Simulation summary

When the reaction SiH3* → SiH3(g) (desorption of a radical) at a surface C atom at a step's edge on otherwise H-covered 4H-SiC(0001) with bilayer steps (a neighbouring C bears H, 2.62 nm² cell) is calculated with rev-vdW-DF2//r2SCAN+rVV10 (remark: not checked against measurements), the E_des is 3.40 eV.

We ran RPBE//r2SCAN+rVV10 on the reaction Cl* → Cl(g) (desorption of a radical) at a surface Ga atom on H-passivated GaN(0001), except at the reaction site (75% H coverage of the top-layer atoms, H bonded to a neighbouring Ga, lateral cell area 1.05 nm²) (remark: not checked against measurements) and found that its E_des is 4.09 eV.

We ran rev-vdW-DF2//r2SCAN+rVV10 on the reaction H* → H(g) (desorption of a radical) at a surface Ga atom on otherwise clean GaP(001)-2×4 with mixed dimers (a neighbouring P bears nothing, 2.36 nm² cell) (remark: not checked against measurements) and found that its E_des is 1.75 eV.

We ran rev-vdW-DF2//r2SCAN+rVV10 on the reaction Cl* → Cl(g) (desorption of a radical) at a surface Ga atom at the trench's edge on otherwise clean GaAs(001)-β2(2×4) surface (with a bare neighbouring As atom, 2.55 nm² surface cell) (remark: not checked against measurements; a carrier lies partly on the slab's underside) and found that its E_des is 2.84 eV.

When the reaction Ga(CH3)2* → GaCH3* + CH3(g) (desorption of a radical) at a surface As atom on otherwise uncovered (110) surface of GaAs (1.35 nm² slab cell) is calculated with HSE06-D3(BJ)//r2SCAN+rVV10 (remark: not checked against measurements; includes a rearrangement of the surface), the E_des is 2.89 eV.

We ran rev-vdW-DF2//r2SCAN+rVV10 on the reaction CH3* → CH3(g) (desorption of a radical) at a surface P atom on otherwise H-covered In0.5Ga0.5P(001)-2×2 (one H on each dimer, a neighbouring P bears H, 1.28 nm² cell) (remark: not checked against measurements; one random arrangement of the alloy) and found that its E_des is 3.12 eV.

We ran HSE06-D3(BJ)//r2SCAN+rVV10 on the reaction CH3* → CH3(g) (desorption of a radical) at a surface Ga atom on otherwise uncovered (110) surface of GaSb (with a bare neighbouring Sb atom, 1.58 nm² surface cell) (remark: not checked against measurements; its electronic state is in doubt) and found that its E_des is 1.45 eV.

We ran ωB97M-V//r2SCAN+rVV10 on the reaction H* → H(g) (desorption of a radical) at a surface N adatom on H-covered AlN(0001)-2×2 with N adatoms (1.00 nm² cell) (remark: not checked against measurements) and found that its E_des is 5.34 eV.